r2SCAN gives AgInSnS4 (space group Imma) (at 600 K) a 50% quantile of the κ_L-weighted phonon frequency distribution for a 100 nm grain size of 38 cm^-1 and a 90% quantile of the κ_L-weighted phonon frequency distribution for a 100 nm grain size of 166 cm^-1.
r2SCAN+U gives AgNiF6 (space group P2_1/c, No. 14) (T = 600 K) a 50% quantile of the κ_L-weighted phonon frequency distribution for a 100 nm grain size of 68 cm^-1 and a 90% quantile of the κ_L-weighted phonon frequency distribution for a 100 nm grain size of 164 cm^-1.
r2SCAN+rVV10 gives Sr2CaS3 (space group P-3m1, No. 164) (T = 300 K) a 50% quantile of the κ_L-weighted phonon frequency distribution for a 100 nm grain size of 93 cm^-1 and a 90% quantile of the κ_L-weighted phonon frequency distribution for a 100 nm grain size of 187 cm^-1.
r2SCAN gives Hg2Mo2O7 (space group P-1, No. 2) (T = 300 K) a 50% quantile of the κ_L-weighted phonon frequency distribution for a 100 nm grain size of 58 cm^-1 and a 90% quantile of the κ_L-weighted phonon frequency distribution for a 100 nm grain size of 606 cm^-1.
r2SCAN+U gives Bi2CoRuO8 (space group Cmmm) (at 300 K) a 50% quantile of the κ_L-weighted phonon frequency distribution for a 100 nm grain size of 89 cm^-1 and a 90% quantile of the κ_L-weighted phonon frequency distribution for a 100 nm grain size of 194 cm^-1.
r2SCAN gives CaCd2As2 (space group P-3m1, No. 164) (T = 300 K) a 50% quantile of the κ_L-weighted phonon frequency distribution for a 100 nm grain size of 47 cm^-1 and a 90% quantile of the κ_L-weighted phonon frequency distribution for a 100 nm grain size of 145 cm^-1.
r2SCAN predicts that γ-Y2Si2O7 (space group P21/c) (at 600 K) has a 50% quantile of the κ_L-weighted phonon frequency distribution for a 100 nm grain size of 85 cm^-1 and a 90% quantile of the κ_L-weighted phonon frequency distribution for a 100 nm grain size of 409 cm^-1.
r2SCAN gives Sm3TaO7 (space group C222_1, No. 20) (T = 300 K) a 50% quantile of the κ_L-weighted phonon frequency distribution for a 100 nm grain size of 62 cm^-1 and a 90% quantile of the κ_L-weighted phonon frequency distribution for a 100 nm grain size of 204 cm^-1.
r2SCAN gives Ca4PtO6 (space group R-3c, No. 167) (T = 300 K) a 50% quantile of the κ_L-weighted phonon frequency distribution for a 100 nm grain size of 87 cm^-1 and a 90% quantile of the κ_L-weighted phonon frequency distribution for a 100 nm grain size of 277 cm^-1.
r2SCAN+U gives CuNiP2O7 (space group C2) (at 300 K) a 50% quantile of the κ_L-weighted phonon frequency distribution for a 100 nm grain size of 163 cm^-1 and a 90% quantile of the κ_L-weighted phonon frequency distribution for a 100 nm grain size of 386 cm^-1.
r2SCAN+U gives BaMn(AsO4)2 (space group C2/m, No. 12) (T = 300 K) a 50% quantile of the κ_L-weighted phonon frequency distribution for a 100 nm grain size of 140 cm^-1 and a 90% quantile of the κ_L-weighted phonon frequency distribution for a 100 nm grain size of 390 cm^-1.
r2SCAN+U gives InV2O6 (space group P-1, No. 2) (T = 600 K) a 50% quantile of the κ_L-weighted phonon frequency distribution for a 100 nm grain size of 78 cm^-1 and a 90% quantile of the κ_L-weighted phonon frequency distribution for a 100 nm grain size of 438 cm^-1.